First-principles data

At the DFT-r2SCAN level, Ga2Al2PAs3 (space group Fmm2) (+1.5% biaxial strain in the (001) plane, other dimensions held) shows a lowest optical phonon frequency at Γ (imaginary shown as negative) of 99.85 1/cm, a mean high-frequency relative permittivity of 9.574 and a mean long-wavelength refractive index of 3.094.
At the DFT-PBEsol level, K3ScCl6 (space group R-3) (+2.4% uniaxial strain along [0001]) shows a lowest optical phonon frequency at Γ (imaginary shown as negative) of 55.91 1/cm.
According to DFT-PBEsol, Ba2Ag5LaSe5S (space group Cm) has a lowest optical phonon frequency at Γ (imaginary shown as negative) of 34.70 1/cm.
At the DFT-PBEsol level, PbZn3SSe3 (space group Pmm2) shows a lowest optical phonon frequency at Γ (imaginary shown as negative) of 14.90 1/cm, a mean high-frequency relative permittivity of 8.071 and a mean long-wavelength refractive index of 2.841.
According to DFT-PBEsol, Y2C3N6 (space group C2/m) (-2.4% biaxial strain in the (001) plane) has a lowest optical phonon frequency at Γ (imaginary shown as negative) of 114.3 1/cm, a mean high-frequency relative permittivity of 4.789 and a mean long-wavelength refractive index of 2.188.
At the DFT-PBEsol level, Hf3NbN4 (space group I4/mmm) shows a lowest optical phonon frequency at Γ (imaginary shown as negative) of 129.7 1/cm.
At the HSE06+D3(BJ) level, 3R-niobium disulfide (space group R3m) (+2.25% shear strain between [11-20] and [1-100]) shows a lowest optical phonon frequency at Γ (imaginary shown as negative) of 236.4 1/cm.
According to DFT-PBEsol, Sr3Y2Ag2O5Se2 (space group I4/mmm) has a lowest optical phonon frequency at Γ (imaginary shown as negative) of -118.8 1/cm.
According to DFT-r2SCAN, TaSi4GeC4 (space group Cm) has a lowest optical phonon frequency at Γ (imaginary shown as negative) of 102.5 1/cm.
According to DFT-HSE06, ditungsten nitride (space group P6_3/mmc) has a lowest optical phonon frequency at Γ (imaginary shown as negative) of 56.59 1/cm.
According to r2SCAN+D3(BJ), Ag2Ga2STe3 (space group P3m1) has a lowest optical phonon frequency at Γ (imaginary shown as negative) of -48.61 1/cm.
At the Stillinger-Weber (force field) level, ordered HgSe0.5Te0.5 (space group P3m1) (at 0.5 GPa) shows a lowest optical phonon frequency at Γ (imaginary shown as negative) of 19.64 1/cm.
At the MACE-MPA-0 (machine-learned potential) level, YAuO2 (space group R-3m) shows a lowest optical phonon frequency at Γ (imaginary shown as negative) of 87.99 1/cm.
At the DFT-PBEsol level, ZrAg5 (space group P-62m) shows a lowest optical phonon frequency at Γ (imaginary shown as negative) of 69.29 1/cm, a phonon-limited basal-plane resistivity at 300 K of 18.18 uOhm cm, a c-axis ρe-ph at 300 K of 27.82 uOhm cm, an electron-phonon coupling parameter of 0.340 and a mean free path of electrons at 300 K of 6.394 nm.
At the rVV10 level, KPN2 (space group Fd-3m) shows a lowest optical phonon frequency at Γ (imaginary shown as negative) of -253.0 1/cm.
According to DFT-HSE06, rubidium niobate (space group R3m) (on the lattice of KNbO3) has a lowest optical phonon frequency at Γ (imaginary shown as negative) of 175.3 1/cm.